## orthorhombic Lu(BF4)F2 (space group Pbca, No. 61)
r²SCAN results
remark: without LO-TO splitting
highest zone-center phonon: 1174 cm-1

## monoclinic AgRhS2 (space group P21/m, No. 11)
r²SCAN results
remark: without LO-TO splitting
highest zone-center phonon: 397 cm-1

## Pb2ZnTeO6 (space group Fm-3m)
r²SCAN results
remark: without LO-TO splitting
highest zone-center phonon: 743 cm-1

## Bi2SeS2 (space group R-3m)
r2SCAN+D4 results
remark: without LO-TO splitting
highest zone-center phonon: 259 cm-1